r2SCAN run on MoSi2 (C11b) (211) twin boundary with Cu on Si sites, on a Si site at a distance of 2.0 Å from the grain boundary plane, 1 solute atom per 0.85 nm² of boundary (remark: not checked against measurements) finished: segregation energy from a substitutional site in bulk MoSi2 (negative if bound) = -0.63 eV